Simulation summary

CaZr5N6 (C2/m, no. 12) was studied in r²SCAN, where its abs. cross section per particle volume (small sphere in water, 400–700 nm) equals 50 μm²/μm³ and its abs. cross section per particle volume (small sphere in water, 700–1350 nm) equals 2.3 μm²/μm³.
LiAc2FeO6 (Fm-3m) was studied in HSE06, where its calculated Eg^dir equals 2.80 eV and its calculated band-gap energy (incl. SOC) equals 2.49 eV.